Computed values

Compound, Case, Theory, Remark, Distance from Hf to its nearest bonded O neighbour [angstrom], Hf-O bond length (max) [angstrom], Hf(surface)-C(adsorbate) bond distance [angstrom]
OH-terminated amorphous HfO2 (6.7 OH nm⁻²), "surface Hf atom (bonded to 6 O, and to C of the adsorbate; 1.4 Å below the adsorbate-free surface's top heavy atom) beside intact adsorbed AlMe3, θ = 0.84 nm⁻²", r2SCAN+rVV10, "one small patch, and a learned potential made the glass; a bond of the surface opens", 2.03, 2.26, 2.71